## clean (100) surface of TiN, surface N atom (bonded to 5 Ti, and to Al of the adsorbate; level with the adsorbate-free surface's top heavy atom) beside intact adsorbed AlHMe2, θ = 0.86 nm⁻²
r2SCAN+rVV10 results
minimum N–Ti bond length: 2.16 Å
maximum bond distance r<sub>max</sub>(N–Ti): 2.22 Å
bond length between surface N and adsorbate Al: 1.92 Å